Formula  Case  Theory  Remark  Result
solid Fe(C5H4SiMe3)2 (C5H4SiMe3 has SMILES C[Si](C)(C)c1cc[cH-]c1)  P21/c molecular crystal with 2 formula units in the primitive unit cell  rev-vdW-DF2  -  D_calc 1.345 g/cm3; unit-cell length along the unique axis 7.980 Å
a-SiO₂ with CH₃ bonded to surface Si at 4.1 groups/nm²  C atom (in a molecule with no bond to the surface; bonded to N and 2 C) of intact adsorbed aniline, coverage = 0.69/nm2  r2SCAN+rVV10  one small patch, and a learned potential made the glass  C–N bond length 1.38 Å; interatomic distance between bonded C atoms 1.40 Å; height above the topmost non-hydrogen atom of the adsorbate-free surface -1.6 Å
a-InGaZnO₄ at a low density of 5.24 g/cm³  Zn atom (bonded to 4 O; 3.61 Å from the defect) at an O vacancy holding one H (charge -1; as H on metal; the missing O was bonded to 2 Ga and 1 Zn; nearest metals Ga at 2.0 Å, Ga at 2.2 Å, In at 2.6 Å, Zn at 2.6 Å and Ga at 3.3 Å)  r²SCAN  such values missed their lab check; a learned potential made the glass; it may ionize in a larger cell; metals trap two of the electrons, and in HSE06 such forms are almost never as stable as charge +1  ⁶⁷Zn C_Q 22.8 MHz; EFG asymmetry parameter η 0.82
the aqueous conversion of [Ni(C2H5O7P2)(H2O)4]⁻ (octahedral, triplet, ligand bound by 2 phosphoryl O, protonated at alcohol O and phosphoryl O) to [Ni(C2H5O7P2)(H2O)3]⁻ (octahedral, triplet, ligand bound by 3 phosphoryl O, protonated at alcohol O and phosphoryl O)  balanced by liquid water; ligand, in any protonation state: 1-hydroxyethane-1,1-diphosphonate  ωB97M-V/SMD//B3LYP-D4 with no outer waters  not checked against measurements  ΔG⦵ at 25 °C 4.5 kJ mol⁻¹
the gas-phase reaction AlH2Cl → AlH + HCl  -  PBE0-D3(BJ)  not checked against measurements  enthalpy change of the reaction at 298 K 277.1 kJ mol⁻¹; entropy of reaction at 298 K and 1 bar 121 J/(mol K)
Si₃₆N₂₂C₂₈H₅₄ model of a-SiCN:H at 39 at% H  one Ar atom  r2SCAN on r2SCAN+rVV10 geometries  not checked against measurements; the glass is a bond-switching model  incorporation energy at the lowest-energy site (relative to the isolated gas species, negative if bound, median of 5 supercells) -0.04 eV
Ge-Ge bond cleavage by HF in the germanium cluster model Ge(GeH₃)(OH)₂-GeH₃ in water  3 additional explicit water molecules, 1 M etchant, associative mechanism  r2SCAN-D4/SMD//B3LYP-D4  this method missed its lab check  relative Gibbs energy of the pre-reactive complex (25 °C, separated reactants as zero) 6.6 kJ mol⁻¹; Gibbs energy change from the separated reactants to the first intermediate (adduct) at 25 °C 48.4 kJ mol⁻¹; ΔG(separated reactants → TS2) for Ge–Ge bond cleavage at 25 °C 120.7 kJ mol⁻¹; relative Gibbs energy ΔG of INT2 (bond cleaved, incoming group bound to the central atom, 25 °C, separated reactants as zero) 114.2 kJ mol⁻¹; ΔG(separated reactants → TS3) at 25 °C with 2 H transfers in TS3 108.5 kJ mol⁻¹; ΔG(separated reactants → product complex) at 25 °C -1.4 kJ mol⁻¹
4H-SiC  substitutional platinum impurity at the carbon site, 4H structure, k site of the C sublattice, defect charge +2, 1e20 defects per cm³, phonon-carrier scattering excluded, isotropic average  r2SCAN + T-matrix and Boltzmann transport  this method missed its lab check on dopants that give free carriers; the defect's scattering is probably a little low  LTC at room temperature with the defect modelled solely by changes in interatomic force constants 222 W/(m·K)
reaction star-C4* → CCC* + C* on Si-terminated PtSi(011) (axes b < a < c)  star-C4: three bare carbon atoms around a fourth  harmonic transition-state theory on RPBE//rev-vdW-DF2  the surface itself rearranges  decadic logarithm of the forward rate coefficient in s⁻¹ at 200 °C 6.5; decadic logarithm of the forward rate coefficient in s⁻¹ at 300 °C 7.7; decadic logarithm of the forward rate coefficient in s⁻¹ at 400 °C 8.6; log10 of the reverse reaction rate per site in s⁻¹ at unit coverages and 300 °C -0.2
amorphous In-Zn-O with In:Zn = 1:2  In atom (neighbours O at 2.05, 2.07, 2.15 and 2.18 Å; nearest metal In at 3.14 Å; 5.0 Å from the defect) at an O vacancy holding one H (charge 0; as H on metal; the missing O was bonded to 1 In and 2 Zn; nearest metals Zn at 1.8 Å, Zn at 2.0 Å, In at 2.1 Å, In at 3.2 Å and Zn at 3.3 Å)  LAK on r2SCAN geometries  not checked against measurements; a learned potential made the glass; it may ionize in a larger cell; the isotropic part lacks core polarization; this form is never the stable one in HSE06  ¹¹⁵In hyperfine tensor average (Axx + Ayy + Azz)/3 1422 MHz; smallest-magnitude principal value of the ¹¹⁵In hyperfine tensor 1367 MHz; ¹¹⁵In HFCC (intermediate-magnitude principal component) 1372 MHz; strongest principal hyperfine coupling to the indium-115 nucleus 1528 MHz
gaseous ZrCl2(NEt2)⁻  singlet, anion of: dichloro(diethylamido)zirconium  B2GP-PLYP-D3(BJ)//ωB97X-D3(BJ)  -  singlet–triplet electronic energy gap (ET − ES) 0.28 eV
ZnO  substitutional nickel impurity at the zinc site, orientation-averaged, defect charge +1, spin moment 3 μB, neglecting scattering by free electrons and holes  PBEsol (partly with r2SCAN force constants) + T-matrix and Boltzmann transport  the same calculation in r2SCAN missed its lab check on dopants that give free carriers; the defect's scattering is probably a little low; leaves out scattering by the defect's spin or reorientation  concentration of defects at which the phonon thermal conductivity at room temperature falls by 10% 1.5e+20 cm^-3
clean Cu(111)  reaction Si(nBu)(OH)3 → C4H11O3Si* + H* (by O-H scission; Si(nBu)(OH)3 = butyltrihydroxysilane), in-plane cell area 0.88 nm²  r2SCAN+rVV10  crowded by its periodic images  dTS(O–H) of the bond cleaved in the reaction 1.44 Å; lower bound on the imaginary frequency of the transition state 1175 cm⁻¹; zero-point energy difference between the transition state and the separated reactants -0.21 eV
the aqueous reaction HCl + GeH2(GeH3)2 → GeH2Cl(GeH3) + GeH4  undissociated molecules at 1 mol/L in pure water, no explicit solvent  LC-ωPBE-D3(BJ)/SMD//B3LYP-D4  checked against only a few measurements  reaction Gibbs energy ΔrG at 25 °C -38.8 kJ mol⁻¹
product complex for the gas-phase ligand-exchange reaction RhF₆ + SiH₂Cl₂ → RhClF₅ + SiH₂ClF  spin quartet  ωB97X-D3(BJ)  -  Rh-F internuclear distance for the bond broken in going from reactants to products 3.66 Å; Mayer bond order (MBO) of the Rh–F bond cleaved during the reaction 0.00; Si-Cl internuclear distance for the bond broken in going from reactants to products 2.30 Å; Mayer bond order (MBO) of the Si–Cl bond cleaved during the reaction 0.64; Rh–Cl distance (bond formed in the reaction) 2.32 Å; Mayer bond order of the Rh–Cl bond formed in the reaction 0.74
(Be, Ti)-codoped w-GaN with Be on 16.7% and Ti on 16.7% of cation sites  σ = 0, single SQS configuration, Ga₃₂Be₈Ti₈N₄₈  GGA-PBEsol  not checked against measurements  electromechanical coupling factor kt² 3.9 %
Ni_Te in free-standing monolayer 2H-MoTe₂  -  HSE  such sites, shapes and spins missed their lab check  distance from Ni to the nearest Mo atom, charge state q = -1 2.58 Å; Bader charge of Ni for the defect in charge state -1 -0.01 e; net spin magnetic moment (q = -2) 2 μB; distance from Ni to the nearest Mo atom, charge state q = -2 2.53 Å; Bader charge of Ni for the defect in charge state -2 -0.05 e
gaseous Zr(SiH3)Cl3  name: trichloro(silyl)zirconium  ωB97M-V//ωB97X-D3(BJ)  not checked against measurements  vertical ionization potential 9.66 eV; IE_ad 8.95 eV; vertical electron affinity 1.42 eV; EA (adiabatic) 1.89 eV; vertical electron detachment energy of the anion 2.27 eV
amorphous 4:1:1 indium-gallium-zinc oxide  O atom (bonded to 3 In; to 2 In and 1 Ga without the defect; 3.55 Å from the defect) at interstitial H (charge +1; as a hydroxyl; nearest metals In at 2.7 Å, In at 2.7 Å, In at 2.8 Å, In at 3.0 Å and In at 3.1 Å)  r²SCAN  not checked against measurements; a learned potential made the glass; the structure isn't a minimum in HSE06; includes a lasting rearrangement of the glass; without the cell's charged background, about 0.2 eV higher per unit of positive charge; with the core hole its sign may differ  ΔEB(O 1s, initial state) with respect to the pristine-film O average -0.87 eV; ΔEB(O 1s, initial state) with respect to the same site in the defect-free cell 0.04 eV
CH₂CNH adsorbate on Ni-terminated δ-Ni₂Si(100) (lattice axes b < a < c)  -  detailed balance with unit sticking on rev-vdW-DF2  this method missed its lab check on binding energies  log10(k_des/s⁻¹) at 200 °C -3.0; log10(k_des/s⁻¹) at 300 °C 0.6; log10(k_des/s⁻¹) at 400 °C 3.1
CHCHC adsorbate on Ir(211)  -  r2SCAN+rVV10//rev-vdW-DF2  the same calculation in rev-vdW-DF2 missed its lab check  formation energy ΔEf with respect to gaseous CH₄ and H₂ 2.26 eV
gaseous IMe  name: 1,3-dimethylimidazol-2-ylidene  ωB97X-D3(BJ)  -  shortest C–H bond 1.087 Å; largest bond distance r(C–H) 1.101 Å; shortest N–C bond 1.363 Å; largest bond distance r(N–C) 1.451 Å; C–C bond distance 1.356 Å
substitutional OH on the N site in a freestanding h-BN monolayer  -  r2SCAN+rVV10  a lower bound, as the guest's own compounds aren't counted; not checked against measurements  E_form (neutral), B-rich, O from O₂(g) and H from H₂(g) -3.29 eV; E_form (neutral), N-rich, O from O₂(g) and H from H₂(g) -0.61 eV
the gas-phase dissociation BH(CO) → BH + CO  -  CCSD(T)//ωB97X-D3(BJ)  not checked against measurements  bond cleavage energy at 0 K 1.59 eV
anatase-type TiO₂–GeO₂ superlattice with (001) stacking  sublayers of 2 and 2 cation planes, respectively, stress-free P21/m structure  r2SCAN+rVV10  not checked against measurements  average Ge bond length 1.891 Å; shortest Ge–X bond (X = any bonded atom) 1.871 Å; effective co-ordination number of germanium 6; max. Ge displacement from ideal site 0.07 Å; average Ti bond length 1.940 Å; shortest Ti–X bond (X = any bonded atom) 1.914 Å
N vacancy close to the Al₀.₂₅Ga₀.₇₅N(0001)/Al₂O₃ interface  4.0 Å into Al₀.₂₅Ga₀.₇₅N from interface 1, Ga face (0001) of Al₀.₂₅Ga₀.₇₅N against Al₂O₃, site bonded to 2 Al + 2 Ga  HSE  one site in one model; shallow levels aren't counted  charge state with minimum formation energy at the Al₀.₂₅Ga₀.₇₅N VBM 3 e; q(EF = E_CBM), Al₀.₂₅Ga₀.₇₅N -1 e
splitting of CHCC* into CH* and C2* on the CoSi₂(111) surface with silicon as the outermost layer  -  harmonic transition-state theory on rev-vdW-DF2  this method missed its lab check on barriers  decadic logarithm of the forward rate coefficient in s⁻¹ at 200 °C -0.6; decadic logarithm of the forward rate coefficient in s⁻¹ at 300 °C 1.9; decadic logarithm of the forward rate coefficient in s⁻¹ at 400 °C 3.6; log10 of the reverse reaction rate per site in s⁻¹ at unit coverages and 300 °C 9.4
reaction of VOCl₃ with SiH₄ to form VO(SiH₃)Cl₂ and HCl in the gas phase  -  PBE0-D3(BJ)//ωB97X-D3(BJ)  not checked against measurements  H(TS) − H(separated reactants) at 298 K on the singlet (S = 0) surface 139.2 kJ mol⁻¹
amorphous 2:1:1 indium-gallium-zinc oxide  O atom (bonded to 3 In; 2.75 Å from the defect) at an O vacancy holding one H (charge +1; as H on metal; the missing O was bonded to 2 In and 2 Zn; nearest metals Zn at 1.8 Å, Zn at 2.0 Å, In at 2.3 Å, In at 2.6 Å and Ga at 3.4 Å)  LAK on r2SCAN geometries  such values missed their lab check; a learned potential made the glass; the sign means little, as η is near 1  ¹⁷O quadrupolar coupling constant C_Q 3.50 MHz
gas-phase reaction Sc(MeCp)3 → Sc(MeCp)2 + MeCp  -  optB88-vdW//PBE0-D3(BJ)  not checked against measurements  molar reaction enthalpy at 298 K 285.9 kJ mol⁻¹
single Ag adatom at a close-packed step on Ag(100)  -  transition-state theory on PBEsol with r2SCAN+rVV10's prefactor  the same calculation in r2SCAN+rVV10 missed its lab check on barriers  hopping rate per path for step descent at 25 °C 2.2 s⁻¹; hopping rate per path for step descent at 100 °C 590 s⁻¹; hopping rate per path for step descent at 250 °C 340000 s⁻¹; hopping rate per path for step descent at 400 °C 1.2e+07 s⁻¹
Al–ligand bond scission on Al-terminated Al₃Ti(110) (Al(CH₃CH(CH₃)O)(CH₃)* → Al(CH₃)* + CH₃CH(CH₃)O*)  -  rev-vdW-DF2  the saddle has no imaginary mode on a rigid slab  Al-O bond length in the transition state (breaking bond) 3.19 Å; Bader charge on the adsorbate in the transition state (net) -1.22 e; zero-point energy correction to the forward activation energy -0.02 eV